Computed values

According to r²SCAN+rVV10, Hf₀.₅Zr₀.₅O₂ + 6.25 at.% Ca + 12.5 at.% Ta (cation basis), orthorhombic Pbca, antipolar (σ = 0, single SQS configuration, Hf₁₃Zr₁₃Ta₄Ca₂O₆₄) has an ECN(Ta) of 6.6, a mean bond distance of Ta to its bonded neighbours of 2.045 angstrom, an ECN(Hf) of 6.8, a mean bond distance of Hf to its bonded neighbours of 2.133 angstrom, an ECN(Zr) of 6.7 and a mean bond distance of Zr to its bonded neighbours of 2.143 angstrom.